{"compound": "Ga-doped Si (3×10¹³ cm⁻³) under +0.52% strain", "method": "effective-mass theory with HSE06 parameters", "RMS radius [nm]": 2.48}
{"compound": "GaP with 1×10¹⁵ cm⁻³ Be at +0.39% strain", "method": "effective-mass theory with HSE06 parameters", "RMS radius [nm]": 2.43}